r2SCAN+rVV10 run on orthorhombic BiCs2RbTe3 in Pnma finished: magnetic moment per atom = 0.00 Bohr magnetons per atom
r²SCAN run on cubic CuFeGe4Li3Mn4Ni3 in P-43m finished: calculated E_g = 0.00 eV
r2SCAN+U run on monoclinic Ag2NiO4Pd in P2/m finished: average volume per atom = 12.5 Å³ per atom
DD-r2SCANH with spin-orbit coupling run on InSbO3 in Pnma finished: E_g^dir − E_g (DD-r2SCANH) = 0.17 eV
r²SCAN run on orthorhombic InKTe in Pnma finished: shear modulus = 7 GPa, modulus of elasticity in tension = 18 GPa
r²SCAN run on tetragonal AsGaGe6 in I-42m finished: mass density = 5.23 g cm⁻³, energy relative to competing phases = 87 meV atom⁻¹, atomization energy per atom = 3.65 eV/atom
HSE run on trigonal AsGe2Si5 in P-3m1 finished: calculated minimum vertical gap between the valence and conduction bands = 1.00 eV
r²SCAN run on Cd2TeS in P-4m2, (112) surface finished: surface formation energy = 0.29 J m-2
r²SCAN run on orthorhombic BaBiCuSe3 in Pnma finished: magnetic moment per atom = 0.00 Bohr magnetons per atom
optB86b-vdW run on orthorhombic C4Na in Immm finished: heat of formation = 0.03 eV/atom
r²SCAN run on rhombohedral B2W in R-3m finished: magnetic moment per atom = 0.00 Bohr magnetons per atom
r²SCAN run on monoclinic InLiMg2Sb4 in Pc, (012)-oriented surface (remark: perhaps lowered by a distortion) finished: surface formation energy = 0.47 J m-2
Boltzmann equation in r2SCAN+rVV10 run on monoclinic AgAs2AuTe2 in C2 finished: fractional contribution of intermode tunnelling to κ_ph at T = 300 K from the phonon Boltzmann equation in r2SCAN = 5.17 %, ratio of largest to smallest principal lattice thermal conductivity at 300 K from the phonon Boltzmann equation at the r²SCAN level = 2.00, lowest directional κ_L at 300 K (r2SCAN, phonon BTE) = 1.01 W/m-K, mean fractional phonon linewidth at T = 300 K from r²SCAN Boltzmann transport calculations = 1.71 %, directionally averaged lattice thermal conductivity κ_L at 300 K from the r2SCAN phonon BTE = 1.51 W/m-K
linear response in r2SCAN run on TiPt5Cd2 in P4/mmm finished: r2SCAN electron-phonon coupling strength = 0.19
r2SCAN's bands fitted to HSE06's (with spin-orbit coupling) run on monoclinic CdCu2Se3SiTe in Cm finished: HSE06 band gap of the underlying bands, including spin–orbit coupling = 1.31 eV
r²SCAN run on orthorhombic KNaPtTe in Pmmn finished: heat of formation = -0.73 eV/atom
Boltzmann equation in the hybrid HSE06 run on rhombohedral CuIrO2 in R-3m, temperature: 300 finished: average lattice thermal conductivity at 300 K (HSE06) = 102.5 W/m-K, min. principal κ_L (300 K, BTE, HSE06) = 70.47 W/m-K, anisotropy factor κ_lat(max)/κ_lat(min) at T = 300 K from the BTE with the HSE06 hybrid functional = 1.68, average phonon broadening relative to mode frequency at 300 K from the BTE with the HSE06 hybrid functional = 0.20 %, coherence fraction κ_C/κ_L at 300 K (HSE06, BTE) = 0.00 %
r2SCAN+U+rVV10 run on tetragonal Cl5CuTe in P4/n finished: calculated minimum vertical gap between the valence and conduction bands = 1.25 eV
Boltzmann equation in r2SCAN+U run on Ni2O12S3Tl2 langbeinite, temperature: 300 (remark: without scattering by spins) finished: Tr(κ_ph)/3 at 300 K from the phonon Boltzmann equation at the r2SCAN+U level = 0.85 W/m-K, lattice thermal conductivity along the least conductive direction at 300 K (BTE, r2SCAN+U) = 0.85 W/m-K, κ_L,max/κ_L,min at 300 K from the r²SCAN+U phonon BTE = 1.00
r2SCAN+U run on KFe2SbO6 in R-3, (0001) surface finished: surface formation energy = 0.35 J m-2
Eliashberg theory (on r2SCAN's linear response, with PBEsol's spin-orbit correction) run on RbTi3Bi5 in P6/mmm finished: γ (r2SCAN, with SOC correction if any) = 15.96 mJ/(mol K²), anisotropic Eliashberg Tc with the r2SCAN functional (incl. SOC correction, if any) = 0.5 K, electron-phonon interaction constant λ = 0.43, isotropic Eliashberg T_c = 0.4 K, clean-limit London penetration depth (r2SCAN, with any spin-orbit correction) = 68 nm, clean-limit coherence length (r2SCAN, with any SOC correction) = 1403 nm
an optimally tuned hybrid (PBE-based) run on Pb2GeS4 in P21 finished: tuned short-range exact-exchange admixture = 25.9 %, position variance ⟨r²⟩ − ⟨r⟩² of the tuning Wannier function = 3.05 Å²
r²SCAN run on orthorhombic Al2BeGeO6 in Pnma finished: heat of formation = -2.80 eV/atom
r²SCAN run on tetragonal AlAsBe4Se4 in I-4 finished: heat of formation = -0.78 eV/atom
r²SCAN run on monoclinic BaFSe in C2/m, (114)-oriented surface finished: surface formation energy = 0.27 J m-2
r2SCAN+rVV10 run on tetragonal Hf2Nb5Te2 in I4/mmm finished: bulk modulus B_0 = 76 GPa
r²SCAN run on tetragonal BeGeN2 in P-4m2, (100)-oriented surface finished: surface formation energy = 2.57 J m-2
r2SCAN+U+rVV10 run on Cd2Ni3O8 in C2/m finished: heat of formation = -0.94 eV/atom
AMSET without the carriers' screening of phonons (r2SCAN's bands fitted to HSE06's, with spin-orbit coupling) run on monoclinic In2S2Te3 in C2/m, temperature: 300, bands: hse06, carriers: electrons, doping: 19 finished: n-type Seebeck coefficient S (10¹⁹ cm⁻³, 300 K, AMSET) = -169 μV K⁻¹, n-type PF_max at 300 K calculated with AMSET = 6.5 μW/(cm K²), (S²σ)_max along the best-performing axis (n-type, T = 300 K, AMSET) = 10.4 μW/(cm K²), AMSET n-type PF_best/PF_worst at 300 K and the optimal doping for the best axis = 3.1, peak dimensionless figure of merit for electron carriers at 300 K with an assumed phonon thermal conductivity κ_ph = 0.16
Meep, on r2SCAN with the gap of HSE06 run on rhombohedral Hg6O24PbSrTi8 in R3 finished: flat-lens zone efficiency at λ = 633 nm = 59 %
strained cells' levels (r2SCAN, without spin-orbit coupling) run on tetragonal Ag2SiTe4Zn in I-42m, temperature: 600, bands: hse06, carriers: electrons, doping: 19 finished: deformation potential constant E_1 for electrons = 5.0 eV
r²SCAN run on FeB-type HfB in Pnma, (211) surface finished: surface formation energy = 2.74 J m-2